| Formula | System | Method | Remark | Result |
|---|---|---|---|---|
| model SiOCH: methylated a-SiO2, 2.8 Si-CH3 nm⁻², 1.4 OH nm⁻² | reaction O-H* + HfCl4 → O-HfCl3* + HCl, A = 1.45 nm², P = 10 Pa | transition-state theory on rev-vdW-DF2//r2SCAN+rVV10 | this method missed its lab check on sticking probabilities; one patch of a glass that a learned potential made; the slab may have a lower form | log10 of the net rate per site in s⁻¹, ignoring competing reactions (150 °C) 2.7; log10 of the net rate per site in s⁻¹, ignoring competing reactions (250 °C) 2.1; log10 of the net rate per site in s⁻¹, ignoring competing reactions (350 °C) 1.7; log10 of the net rate per site in s⁻¹, ignoring competing reactions (450 °C) 1.4 |
| amorphous Al2O3 surface bearing 7.2 OH groups per nm² | reaction O-[C3H9Si]* + GaMe3 → O-GaMe2* + [C3H9Si]Me (GaMe3 = trimethylgallium) at a full inhibitor layer of (dimethylamino)trimethylsilane (bound by SiMe3(NMe2) + H* → SiC3H9* + C2H7N; 2.7 per nm²), A = 1.11 nm², P = 10 Pa | transition-state theory on ωB97M-V//r2SCAN+rVV10 | not checked against measurements; one patch of a glass that a learned potential made; the slab has a lower form; with estimated vibrations | log10 of the net rate per site in s⁻¹, ignoring competing reactions (150 °C) -15.8; log10 of the net rate per site in s⁻¹, ignoring competing reactions (250 °C) -13.1; log10 of the net rate per site in s⁻¹, ignoring competing reactions (350 °C) -11.3 |
| bare W(110) | reaction C6H6N* + H2 → aniline + H* at a full inhibitor layer of aniline (bound by aniline → C6H6N* + ½ H2; 2.0 per nm²), 1.48 nm² cell, gas at 10 Pa | transition-state theory on optB88-vdW//r2SCAN+rVV10 | r2SCAN+rVV10 missed its lab check on layers' densities and losses; a barrierless path may exist; includes a rearrangement of the surface; the adsorbed molecule has a nearly broken bond; the saddle covers only part of the step | log10 of the net rate per site in s⁻¹, ignoring competing reactions (150 °C) -15.1; log10 of the net rate per site in s⁻¹, ignoring competing reactions (250 °C) -8.5; log10 of the net rate per site in s⁻¹, ignoring competing reactions (350 °C) -5.3; log10 of the net rate per site in s⁻¹, ignoring competing reactions (450 °C) -3.3 |
| amorphous Si3N4 with 4.3 NH2 and 4.3 NH per nm² | reaction [C6H4N3]* + Ru(EtCp)2 → EtCp* + [C6H4N3]Ru(EtCp) (Ru(EtCp)2 = bis(ethylcyclopentadienyl)ruthenium) at a full inhibitor layer of benzotriazole (bound by benzotriazole + NH2* → C6H4N3* + NH3; 3.4 per nm²), less one molecule per cell,, 1.16 nm² cell, gas at 10 Pa | transition-state theory on rev-vdW-DF2//r2SCAN+rVV10 | not checked against measurements; from a constrained structure, not a true saddle; its edge-sharing tetrahedra may be unusually reactive; one patch of a glass that a learned potential made; the final products' energy is unknown; the slab has a lower form; with estimated vibrations | log10 of the net rate per site in s⁻¹, ignoring competing reactions (150 °C) -54.1; log10 of the net rate per site in s⁻¹, ignoring competing reactions (250 °C) -44.0; log10 of the net rate per site in s⁻¹, ignoring competing reactions (350 °C) -37.2 |
| clean copper (111) surface | reaction HfCp(NMe2)3 → C11H22HfN3* + H* (by C-H scission; HfCp(NMe2)3 = (cyclopentadienyl)tris(dimethylamido)hafnium) at a full inhibitor layer of 1-hexyne (bound by BuCCH → C6H9* + ½ H2; 6.1 per nm²), A = 1.48 nm², P = 10 Pa | transition-state theory on optB88-vdW//r2SCAN+rVV10 | not checked against measurements; a surface atom is drawn up, over an unknown barrier; from a constrained structure, not a true saddle; the final products' energy is unknown; with estimated vibrations | log10 of the net rate per site in s⁻¹, ignoring competing reactions (150 °C) -50.0; log10 of the net rate per site in s⁻¹, ignoring competing reactions (250 °C) -40.9; log10 of the net rate per site in s⁻¹, ignoring competing reactions (350 °C) -34.7 |
| bare TiN(100) | reaction [C4H9O3P]H* + MoO2Cl2 → [C4H9O3P]MoO2Cl* + HCl at a full inhibitor layer of butylphosphonic acid (bound by BuPO3H2 → PC4H10O3* + ½ H2; 5.6 per nm²), less one molecule per cell,, 1.78 nm² cell, gas at 10 Pa | transition-state theory on r2SCAN+rVV10 | not checked against measurements; from a constrained structure, not a true saddle; the adsorbed precursor is ionized, so this holds only at about one per cell; the top may be a constrained point on the way into the layer; with estimated vibrations | log10 of the net rate per site in s⁻¹, ignoring competing reactions (250 °C) -0.8; log10 of the net rate per site in s⁻¹, ignoring competing reactions (400 °C) -1.0; log10 of the net rate per site in s⁻¹, ignoring competing reactions (550 °C) -1.1 |
| clean ruthenium (0001) surface | reaction RuO4 → RuO3* + O* at a full inhibitor layer of trimethylamine (bound by NMe3 → C3H8N* + ½ H2; 3.2 per nm²), less one molecule per cell,, A = 1.57 nm², P = 10 Pa | transition-state theory on r2SCAN+rVV10 | not checked against measurements; an unconfirmed saddle; with estimated vibrations | log10 of the net rate per site in s⁻¹, ignoring competing reactions (150 °C) 4.3; log10 of the net rate per site in s⁻¹, ignoring competing reactions (250 °C) 4.3; log10 of the net rate per site in s⁻¹, ignoring competing reactions (350 °C) 4.2 |
| native oxide of tungsten, modeled as amorphous WO3 with 4.1 OH per nm² | reaction RuCpEt(CO)2 → Ru(C5H5)(CO)2* + Et* (RuCpEt(CO)2 = dicarbonyl(cyclopentadienyl)(ethyl)ruthenium), A = 1.46 nm², P = 10 Pa | transition-state theory on rev-vdW-DF2//r2SCAN+rVV10 | this method missed its lab check on sticking probabilities; from a constrained structure, not a true saddle; one patch of a glass that a learned potential made; the product can fall back, so it assumes a further step that takes 1 s; with estimated vibrations | log10 of the net rate per site in s⁻¹, ignoring competing reactions (150 °C) -16.2; log10 of the net rate per site in s⁻¹, ignoring competing reactions (250 °C) -15.8; log10 of the net rate per site in s⁻¹, ignoring competing reactions (350 °C) -15.5; log10 of the net rate per site in s⁻¹, ignoring competing reactions (450 °C) -15.3 |